Compound; Functional; Result
single Cl adatom on clean AlN(10-10); r²SCAN+rVV10; "shortest distance to an Al atom at the most stable adsorption site 2.13 Å; adatom height at the lowest-energy site, relative to the outermost atom of the clean surface 2.19 Å; net atomic charge from Bader analysis at the most stable site -0.83 e; unsigned Hirshfeld spin moment of the adatom in its ground-state adsorption site 0.04 Bohr magnetons"
Al(111) with a single Al adatom; r²SCAN+rVV10; "shortest distance to an Al atom at the most stable adsorption site 2.64 Å; adatom height at the lowest-energy site, relative to the outermost atom of the clean surface 1.95 Å; unsigned Hirshfeld spin moment of the adatom in its ground-state adsorption site 0.00 Bohr magnetons; hcp-hollow energy minus fcc-hollow energy -0.043 eV"